TaMo3S7Se [P3m1]; r²SCAN+D3(BJ); calculated E_gap 0.0 eV